Calculated properties

Within WC, AgAuZnCl4 in I-4 (remark: doubtful: it includes the strain energy of another functional's geometry) is found to have a mixing enthalpy with respect to I-4 Ag2ZnCl4 and I-4 Au2ZnCl4 of -20.35 meV atom⁻¹.